* bare RuAl (110) substrate, surface Al atom (bonded to 6 Ru and 3 Al, and to O of the adsorbate; level with the adsorbate-free surface's top heavy atom; one of 2 alike) beside reacted SiMe3(OMe) (split into C3H9OSi (on Al and Ru) and CH3 (on Al and Ru)), surface coverage 1.00 nm⁻²: r²SCAN+rVV10 (remark: other products may be lower) shortest Al-Ru bond distance 2.55 angstrom, largest bond length d(Al–Ru) 2.65 angstrom, lower end of the Al–Al bond-length range 2.91 angstrom, maximum bond distance r_max(Al–Al) 3.01 angstrom, aluminum–oxygen bond distance to the adsorbate 1.96 angstrom